DFT results

Formula, Space group, System, Functional, Remark, Result
Al3AsSb2, I-4m2, -1.2% biaxial strain parallel to (001), DFT (r2SCAN), -, "energy relative to the unstrained cell 2.428 meV/atom; mean in-plane stress, positive in tension -1.208 GPa"
Mg2PdH4, I4/mmm, -, DFT (LDA), doubtful: it includes the strain energy of another functional's geometry, formation energy -0.34 eV per atom